| Crystal | Symmetry | System | Functional | Result |
|---|---|---|---|---|
| monoclinic As1 Mg2 P3 Sn2 | C2, no. 5 | - | GGA-PBEsol | V/N 25 Å^3/atom |
| rhombohedral Ba2 La1 O6 Ta1 | R-3, no. 148 | (0001) in-plane biaxial strain of -3% | GGA-PBEsol | min. optical phonon freq. at Γ (imag. as negative) -71.11 cm⁻¹; ε<sub>∞</sub> (isotropic average) 4.727; long-wavelength index of refraction (isotropic average) 2.174; Δn (n<sub>e</sub> − n<sub>o</sub>) -0.026 |
| trigonal Al1 As2 In3 Sb2 | P3m1, no. 156 | under uniaxial strain of +2% in the [0001] direction, other dimensions fixed | GGA-PBEsol | E<sub>strained</sub> − E<sub>unstrained</sub> 3.724 meV atom⁻¹; applied uniaxial stress (σ > 0 for tension) 1.968 GPa |
| orthorhombic C1 Ti2 | Cmcm, no. 63 | - | HSE | density of states N(E) averaged over approximately E<sub>F</sub> ± 0.2 eV 0.304 states/eV per atom |